Compound, Symmetry, Case, Method, Remark, Result
hafnium zirconate (HfZrO4), Pc, "(C_O–Ga_Hf) defect complex, polar orthorhombic phase, Hf and Zr in alternate (001) planes, charge 0, spin 1/2, on the O site with 2 Hf and 1 Zr at a mean 2.11 Å, about C1 symmetry, nucleus: Zr with 7 O at 2.03 to 2.83 Å and 1 C at 2.31 Å, 2.31 Å from the atom with the most spin", DD-PBE0 on HSE06 geometries, this charge is never the stable one, ⁹¹Zr quadrupole coupling constant C_Q 23.5 MHz; spin-up minus spin-down electron count in the atom's Voronoi cell -0.001 electrons
monoclinic zirconium oxide, -, "(Mg_Zr–V_O) defect complex, charge -1, spin 1/2, on the O site with 3 Zr at a mean 2.09 Å, about C1 symmetry, nucleus: Zr with 6 O at 2.05 to 2.26 Å, 3.43 Å from the atom with the most spin", PBEsol on HSE06 geometries, not checked against measurements, ⁹¹Zr quadrupole coupling constant C_Q -44.0 MHz